KBiO3 (Pn-3): calculated and measured properties

Lattice constant a
- calculated, r2SCAN meta-GGA: 10.04 Å
- measured: 10.016 Å (KSbO3 type)